compound  symmetry  case  method  result
Ba3ZnN2O  P4/mmm  (110) surface, 11.5 Å film  HSE06  average nearest-neighbor distance 2.255 angstrom; height difference between the highest and lowest nuclei in the film 8.709 angstrom; shortest nearest-neighbor distance 1.829 angstrom
hexagonal La3Rh2PtSn3(10-10) surface  P-62m  t_film = 19.4 Å  r2SCAN  average nearest-neighbor distance 2.877 angstrom; height difference between the highest and lowest nuclei in the film 18.24 angstrom; shortest nearest-neighbor distance 2.676 angstrom
monoclinic In4Sn5(010) surface  C2/m  t_film = 7.2 Å  r2SCAN  average nearest-neighbor distance 3.108 angstrom; height difference between the highest and lowest nuclei in the film 4.783 angstrom; shortest nearest-neighbor distance 3.039 angstrom
rhombohedral PdSe(11-20) surface  R3m  t_film = 10.6 Å  r2SCAN  average nearest-neighbor distance 2.506 angstrom; height difference between the highest and lowest nuclei in the film 9.138 angstrom; shortest nearest-neighbor distance 2.478 angstrom
orthorhombic BeSiN2(010) surface  -  t_film = 8.6 Å  HSE06  average nearest-neighbor distance 1.686 angstrom; height difference between the highest and lowest nuclei in the film 7.199 angstrom; shortest nearest-neighbor distance 1.614 angstrom
TaCrGe  -  thin (10-10)-oriented layer, around 12 Å in thickness, indices relative to the ordered structure's axes, outermost Ta exchanged for Zr  PBEsol  average nearest-neighbor distance 2.493 angstrom; thickness between the outermost atoms 10.42 angstrom; distance from a substituted site to the nearest host atom in the film 2.670 angstrom
cubic ScTiCo2(110) surface  Fm-3m  t_film = 8.5 Å  PBEsol  average nearest-neighbor distance 2.444 angstrom; height difference between the highest and lowest nuclei in the film 6.918 angstrom; shortest nearest-neighbor distance 2.349 angstrom
monoclinic Sc3Te2Se2(110) surface  C2/m  t_film = 11.1 Å  r2SCAN  average nearest-neighbor distance 2.697 angstrom; height difference between the highest and lowest nuclei in the film 10.22 angstrom; shortest nearest-neighbor distance 2.599 angstrom
orthorhombic ordered ZrS1.5Se0.5  Pmn2_1  2D form, 1L nanosheet  HSE06+D3  average nearest-neighbor distance 2.576 angstrom; thickness between the outermost atoms 3.043 angstrom; unit cell dimension a 3.695 angstrom; b lattice parameter 6.397 angstrom
trigonal Cs2BiF6(10-10) surface  P-3m1  t_film = 22.4 Å  r2SCAN  average nearest-neighbor distance 2.340 angstrom; height difference between the highest and lowest nuclei in the film 20.32 angstrom; shortest nearest-neighbor distance 2.111 angstrom
BaMnWO6  P312  (11-20) surface, 5.1 Å film  HSE06  average nearest-neighbor distance 1.887 angstrom; height difference between the highest and lowest nuclei in the film 6.634 angstrom; shortest nearest-neighbor distance 1.691 angstrom
tetragonal Sc3Zr(110) surface  P4/mmm  t_film = 4.5 Å  r2SCAN  average nearest-neighbor distance 2.992 angstrom; height difference between the highest and lowest nuclei in the film 2.127 angstrom; shortest nearest-neighbor distance 2.975 angstrom
tetragonal LaCuAlSi2(100) surface  I-4m2  t_film = 4.1 Å  r2SCAN  average nearest-neighbor distance 2.549 angstrom; height difference between the highest and lowest nuclei in the film 2.568 angstrom; shortest nearest-neighbor distance 2.372 angstrom
tetragonal Nb3Cu2(110) surface  I4/mmm  t_film = 9.2 Å  r2SCAN  average nearest-neighbor distance 2.642 angstrom; height difference between the highest and lowest nuclei in the film 6.966 angstrom; shortest nearest-neighbor distance 2.571 angstrom
monoclinic Zr8N2O3(110) surface  C2/m  t_film = 16.4 Å  r2SCAN  average nearest-neighbor distance 2.227 angstrom; height difference between the highest and lowest nuclei in the film 14.82 angstrom; shortest nearest-neighbor distance 2.173 angstrom
monoclinic Sc4FeGa(010) surface  C2/c  t_film = 11.5 Å  r2SCAN  average nearest-neighbor distance 2.625 angstrom; height difference between the highest and lowest nuclei in the film 9.573 angstrom; shortest nearest-neighbor distance 2.468 angstrom